First-principles data

hexagonal Ti$_3$PtC$_2$ (P6$_3$/mmc, #194), neutral Pt vacancy, relative to the pure elements, supercell of 48 atoms / PET-MAD-S 1.6 (machine-learned potential) / energy of formation: 2.8 eV
hexagonal KLuO$_2$ (P6$_3$/mmc, #194), neutral H interstitial, relative to the pure elements, supercell of 32 atoms / GGA-PBEsol / energy of formation: 2.7 eV
La2RuFeSi4 (Amm2), neutral Ru vacancy, 32-atom cell, from the pure elements / HSE (remark: doubtful: it includes the strain energy of another functional's geometry) / energy of formation: 2.6 eV
Rb2MnI6 (Fm-3m), neutral I vacancy, 36-atom cell, from the pure elements / r²SCAN / energy of formation: 0.2 eV
tetragonal Cd$_5$SeTe$_4$ (I$\bar{4}$m2, #119), neutral Se-on-Te antisite (site 2 of 2), relative to the pure elements, supercell of 30 atoms / r²SCAN / energy of formation: -0.3 eV
orthorhombic Ba$_4$SeTe$_3$ (Cmmm, #65), neutral Te vacancy (site 2 of 2), relative to the pure elements, supercell of 32 atoms / MACE-MPA-0 (machine-learned potential) / energy of formation: 3.6 eV
SnZr2MoS8 (C2/m), neutral Zr interstitial, 24-atom cell, from the pure elements / TPSS (remark: doubtful: it includes the strain energy of another functional's geometry) / energy of formation: -3.3 eV
MgAgZn2Se4 (I-42m), neutral Ag-on-Mg antisite, 32-atom cell, from the pure elements / rev-vdW-DF2 (remark: doubtful: it includes the strain energy of another functional's geometry) / energy of formation: 2.5 eV